Simulation summary

Compound & Space group & Case & Method & Remark & ρ_a(295 K), phonon-limited [uOhm cm] & Electron-phonon resistivity at 295 K along [001] [uOhm cm] & Directionally averaged electron-phonon resistivity at 295 K [uOhm cm] \\
\hline
D022 Al3Nb & I4/mmm & D022 structure & r²SCAN + Boltzmann transport & this method missed its lab check & 24.3 & 21.1 & 23.1 \\